bare Ni(111) slab, surface Ni atom (bonded to 9 Ni, and to Zn of the adsorbate; level with the adsorbate-free surface's top heavy atom; one of 3 alike) beside the adsorbed product of the step ZnEt2 → ZnEt* + Et*, θ = 1.20 nm⁻²; r2SCAN+rVV10 (remark: the product may have lower forms); shortest bond length Ni-Ni 2.40 Å; longest bond length Ni-Ni 2.46 Å; bond length Ni-Zn (to the adsorbate) 2.45 Å